Calculated properties

PET-OMat-S (machine-learned potential) gives YPt2Si2 in I4/mmm a formation enthalpy of -1.04 eV per atom. PBEsol predicts that LaZnSi in P4/nmm has a lowest Γ-point phonon frequency excluding acoustic modes (imaginary reported as negative) of 64.99 cm^-1. PBEsol predicts that Rb2LiAlF6 in P-3m1 (-2% biaxial strain in the (11-20) plane) has a lowest Γ-point phonon frequency excluding acoustic modes (imaginary reported as negative) of 45.49 cm^-1. optB86b-vdW gives ZrIn2Ga in P4/mmm a V/N of 20.6 Å^3/atom.